First-principles data

We ran r²SCAN on MnGaN$_{2}$ (space group No. 115) and found that its highest magnetic moment on any atom is 3.33 μB, its magnetisation μ$_{0M}$ is 1.00 T, its spin polarization ratio at the Fermi energy (absolute value) is 100 % and its FM stabilisation energy against the most favourable competing order is 26 meV per magnetic atom. We ran r²SCAN on Ge$_{3}$Te$_{5}$ (0001) (space group No. 164) and found that its surface energy σ is 0.01 J m⁻².